Calculated properties

crystal & symmetry & functional & result \\
\hline
monoclinic Sr$_{3}$As$_{2}$F & C2/c, no. 15 & r2SCAN & r2SCAN gap without the coupling 1.16 eV \\
SrBi5O9 & P1 & r2SCAN+rVV10 & shear modulus 22.3 GPa; Young's modulus 59.0 GPa; Poisson ratio 0.32; density 8.27 g/cm³; hydrostatic bulk modulus 52.5 GPa; universal anisotropy index 1.8 \\
orthorhombic Zr-Au-Zn compound ZrAu$_{2}$Zn & Pmmn, no. 59 & r2SCAN & nearest neighbours (Au–Zn) 2.82 Å; nearest neighbours (Zr–Au) 2.84 Å \\
monoclinic Co-Ni-Ir compound Co$_{2}$Ni$_{3}$Ir & C2/m, no. 12 & r2SCAN & states at Fermi level with spin-orbit coupling 0.97 per eV per atom; cohesive energy with spin-orbit coupling 4.86 eV/atom \\
tetragonal CrOF$_{3}$ & P4$_{1}$, no. 76 & r2SCAN+U & hole mass (in the ab plane) 19 m_e; hole mass (along c) 38 m_e \\
orthorhombic vanadium iron silicide (VFe$_{6}$Si$_{5}$) & Immm, no. 71 & r2SCAN & elastic constant (C11) 451 GPa; elastic constant (C12) 139 GPa; elastic constant (C13) 141 GPa; elastic constant (C22) 492 GPa; elastic constant (C23) 139 GPa; elastic constant (C33) 436 GPa \\
tetragonal La-Sc-Mg compound La$_{4}$ScMg & P4/mmm, no. 123 & r2SCAN & site moments (Sc) 0.73 μB; site moments (Mg) 0.11 μB \\
orthorhombic Ag$_{2}$GeSeS$_{2}$ & Cmc2$_{1}$, no. 36 & r2SCAN & elastic constant (C44) 12.5 GPa; elastic constant (C55) 13.2 GPa; elastic constant (C66) 13.0 GPa \\
monoclinic potassium silver fluoride (K$_{2}$AgF$_{5}$) & C2/c, no. 15 & r2SCAN & net moment 0.00 μB/atom \\
trigonal indium vanadium fluoride (InVF$_{6}$) & P-31c, no. 163 & r2SCAN+U & bulk modulus 40 GPa \\
Fr3Na(O2)4 & I-42m & HSE06 & sizes of the largest moments within atomic spheres (O) 0.33 μB \\
C14H6S4 & C2/c & r2SCAN+rVV10 & calculated band gap 2.29 eV \\
orthorhombic Sr$_{2}$As$_{2}$S$_{5}$ & Pca2$_{1}$, no. 29 & r2SCAN & electron density of states mass 0.64 m_e; effective density of conduction states at 300 K 1.3e+19 per cm³; distance to the next conduction band 0.00 eV; hole mass 0.96 m_e; hole density of states mass 1.4 m_e; effective density of valence states at 300 K 4.3e+19 per cm³ \\
EuHfGe2O7 & C2 & r2SCAN & plasma frequency 0.64 eV; rms Fermi velocity 1.34 ×10⁵ m/s; resistivity times mean free path 351 ×10⁻¹⁶ Ω m²; lowest plasma frequency 0.61 eV; highest plasma frequency 0.67 eV; resistivity times mean free path along best axis 325 ×10⁻¹⁶ Ω m² \\
triclinic C$_{7}$H$_{9}$ClN$_{4}$O$_{4}$S & P-1, no. 2 & r2SCAN+rVV10 & field gradient Vzz (S) 20.8 ×10²¹ V/m²; field gradient's asymmetry (S) 0.63; quadrupole coupling size (S) 35.0 MHz; highest NQR line (S) 18.6 MHz; field gradient Vzz (Cl) -0.42 ×10²¹ V/m²; field gradient's asymmetry (Cl) 0.81 \\
tetragonal Mn-Pt-Au compound MnPt$_{2}$Au & I4/mmm, no. 139 & r2SCAN & nearest neighbours (Mn–Pt) 2.80 Å; nearest neighbours (Pt–Au) 2.80 Å \\
PdZnIn & I4/mmm & r2SCAN & wavelength (dip in reflectance) 460 nm; reflectance (dip in reflectance) 46 % \\
orthorhombic Ba-Sr-Cu-Sn compound BaSrCu$_{2}$Sn$_{4}$ & Amm2, no. 38 & r2SCAN & absorption of a small sphere in water (400 to 700 nm) 18 μm²/μm³; absorption of a small sphere in water (700 to 1350 nm) 7.5 μm²/μm³ \\
orthorhombic Ca-Pd-Zn-Ga compound Ca$_{2}$Pd$_{2}$ZnGa & Ibam, no. 72 & r2SCAN & interband ε2 (0.5 eV) 89; interband ε2 (0.75 eV) 53; interband ε2 (1 eV) 33; interband ε2 (1.25 eV) 21; interband ε2 (1.5 eV) 16; interband ε2 (2 eV) 11 \\
monoclinic rubidium cadmium plutonium selenide (Rb$_{2}$CdPuSe$_{4}$) & P2/m, no. 10 & r2SCAN+rVV10 & nearest neighbours (Pu–Se) 2.82 Å; nearest neighbours (Cd–Se) 2.86 Å; nearest neighbours (Rb–Se) 3.35 Å \\
Rb6NpO6 & R-3 & r2SCAN shifted to the HSE06 gap & refractive index at long wavelengths 1.74; electronic permittivity 3.03; refractive index at 589 nm 1.77; birefringence at long wavelengths 0.001; birefringence at 589 nm 0.001; Abbe number 33 \\
tetragonal calcium yttrium antimonide (CaYSb) & I4/mmm, no. 139 & r2SCAN+rVV10 & field gradient Vzz (Sb) -1.44 ×10²¹ V/m²; field gradient's asymmetry (Sb) 0.00; quadrupole coupling size (Sb) 18.9 MHz; highest NQR line (Sb) 5.67 MHz \\
orthorhombic calcium platinum germanide (Ca$_{4}$Pt$_{3}$Ge) & Pmm2, no. 25 & r2SCAN & mean Bader basin volume (Ca) 14.5 Å³; mean Bader basin volume (Pt) 34.3 Å³; mean Bader basin volume (Ge) 29.8 Å³ \\
tetragonal yttrium cobalt germanide (YCoGe$_{3}$) & I4mm, no. 107 & r2SCAN & electrons per atom (filled shells, Ge 4p) 2.7; band centre from the Fermi level (filled shells, Ge 4p) -3.87 eV \\